DFT results

According to PET-OMat-S (machine-learned potential), Al5P3As2 (space group R3m) (+1.2% biaxial strain in the (0001) plane) has a ΔE vs. the undeformed cell of 3.197 meV atom⁻¹ and an average in-plane stress (tensile positive) of 1.930 GPa.
According to LDA, Mg1 N1 Zr3 (space group Pmmm) has a N(E) within ~0.2 eV of EF of 0.591 states/eV per atom.
At the optB88-vdW level, W4Rh (space group I4/m) shows a formation enthalpy of 0.14 eV per atom.
According to PET-MAD-S 1.6 (machine-learned potential), F1 H2 Na3 (space group I4/mmm) has a V/N of 12.9 Å³ per atom.
According to r2SCAN, In1 Ni2 Pd1 Sb1 (space group P3m1) (remark: without LO-TO splitting) has a highest-frequency Γ mode without LO–TO splitting of 270 cm-1.
At the PBEsol level, Co1 Ge1 Zr1 (space group P4/nmm) shows a lowest zone-center optical phonon frequency (negative if imaginary) of 120.1 cm-1.
At the PET-OMat-S (machine-learned potential) level, Ag1 Ga7 (space group Fm-3m) (remark: without LO-TO splitting) shows a highest-frequency Γ mode without LO–TO splitting of 135 cm-1.
According to r2SCAN, In4PbS3 (space group I4/mmm) has a volumetric mass density of 6.547 g/cc, an average distance from each atom to its closest neighbor of 2.800 angstrom, an a of 5.836 angstrom, a c-axis length of 11.36 angstrom and a mean Pb-site bond distance (CN = 6) of 2.936 angstrom.
According to r2SCAN, ordered Ba0.5Sr0.5 (space group Pm-3m) has a volumetric mass density of 3.083 g/cc, an average distance from each atom to its closest neighbor of 4.285 angstrom, an a of 4.948 angstrom and a mean Sr-site bond distance (CN = 8) of 4.285 angstrom.
At the r2SCAN level, Au2 Co1 Ni1 Sn8 (space group I4/mmm) shows a volumetric mass density of 8.991 g/cc, an average distance from each atom to its closest neighbor of 2.744 angstrom, an a of 6.379 angstrom, a c-axis length of 13.27 angstrom, a mean nearest-neighbour (NN) distance of cobalt for a coordination number of 8 of 2.715 angstrom and a mean nearest-neighbour (NN) distance of nickel for a coordination number of 8 of 2.735 angstrom.
At the SevenNet-0 (machine-learned potential) level, Al5 As3 N2 (space group R3m) shows a lowest zone-center optical phonon frequency (negative if imaginary) of 52.86 cm-1.
According to HSE06, V2Al (space group I4/mmm) has a ΘD (elastic) of 623.8 K.
According to PBEsol+D3(BJ), ordered Mg0.75Hg0.25S (space group P-43m) has a compression modulus of 62 GPa.
According to AM05, In2Ga2N3Sb (space group R3m) (at 8 GPa) has a N(E) within ~0.2 eV of EF of 0.159 states/eV per atom.
At the MS-PBEl level, TaAlB4 (space group P6/mmm) shows a V/N of 8.9 Å³ per atom.
At the r2SCAN level, 2H-ScCuO2 (-1% uniaxial strain along [0001]) shows an a of 3.228 angstrom, a c-axis length of 11.24 angstrom, a volumetric mass density of 4.601 g/cc, an average distance from each atom to its closest neighbor of 1.886 angstrom, a shortest O nearest-neighbour distance of 1.810 angstrom and a first-shell O bond distance (max.) of 1.810 angstrom. Experiment gives unstrained ScCuO2 (delafossite, 2H, P63/mmc) a = 3.223, c = 11.413 Å.
According to r2SCAN, Co1 Mn1 (space group Pm-3m) (remark: without LO-TO splitting) has a highest-frequency Γ mode without LO–TO splitting of 279 cm-1.
At the rev-vdW-DF2 level, ZrPt2Ag (space group P4/mmm) (remark: doubtful: it includes the strain energy of another functional's geometry) shows a formation enthalpy of -0.74 eV per atom.
According to PBEsol, Ag1 Ca1 Sn3 (space group I4mm) (on the lattice of BaAgSn3) has a lowest zone-center optical phonon frequency (negative if imaginary) of 16.09 cm-1.
At the HSE06 level, Al1 Ca1 Pt1 (space group P4/nmm) (remark: without LO-TO splitting) shows a highest-frequency Γ mode without LO–TO splitting of 311 cm-1.
According to r2SCAN+rVV10, Cs3H2I (space group P-3m1) has a theoretical bandgap of 2.95 eV.
At the r2SCAN level, Cu2 Ga1 In1 O4 (space group P2/m) shows a V/N of 12.2 Å³ per atom.
According to r2SCAN+D4, Na2 O6 Se1 Si1 (space group R3) (remark: without LO-TO splitting) has a highest-frequency Γ mode without LO–TO splitting of 782 cm-1.
At the r2SCAN level, Ag1 Ca1 Sb1 (space group P63mc) shows a formation enthalpy of -0.80 eV per atom.